transition-state theory on PBEsol predicts that the Zr monomer at an A step (square microfacet) on Rh(111) (remark: the same calculation in r2SCAN+rVV10 missed its lab check on barriers) has a downhill hop rate across the step edge, per path, 25 °C of 0.0046 s⁻¹, a downhill hop rate across the step edge, per path, 100 °C of 4.0 s⁻¹, a downhill hop rate across the step edge, per path, 250 °C of 8900 s⁻¹ and a downhill hop rate across the step edge, per path, 400 °C of 640000 s⁻¹.